Computed values

optB86b-vdW on r²SCAN geometries gives Fe_C in orthorhombic CMo2 [Pbcn] (remark: not checked against measurements) a heat of solution of iron (references: bulk Fe, diamond-phase carbon) of 3.86 eV.
DFT-r2SCAN predicts that Zr_Mo in hexagonal MoP [P-6m2] (chemical potentials bounded by the elemental phases or spontaneous vacancy formation, competing compounds not considered) (remark: not checked against measurements) has a dissolution energy of Zr from bulk Zr (Mo-rich) of -0.74 eV and a dissolution energy of Zr from bulk Zr (P-rich) of -2.16 eV.
optB86b-vdW on r²SCAN geometries predicts that Y on Ni's site in Ni3Si [Pm-3m] (remark: not checked against measurements) has a solution energy of Y relative to bulk Y and bulk Ni of 1.94 eV.
DFT-r2SCAN gives Ir_Rh in cubic AlRh [Pm-3m] (remark: not checked against measurements) a solution energy of Ir relative to bulk Ir and bulk Rh of 0.24 eV.
HSE06 on r²SCAN geometries gives interstitial Ga in amorphous Ga2O3 (charge state +1, E_F at midgap, averaged over the lowest-energy site of each cell) (remark: not checked against measurements; a learned potential made the glass; charge or spin leaves the guest in some cells; an electronic state is unsure) a solution energy referenced to the isolated Ga atom of -3.84 eV.
PBEsol on r²SCAN geometries predicts that Pd on Al's site in Ni2Al3 [P-3m1] (the lowest of the inequivalent sites) (remark: not checked against measurements) has a solution energy of Pd relative to bulk Pd and bulk Al of 0.82 eV.
RPBE on r²SCAN geometries gives Sn_i in hexagonal CW [P-6m2] (remark: not checked against measurements; it pushes an atom of C off its site) an E_sol(Sn) vs. bulk Sn of 13.49 eV.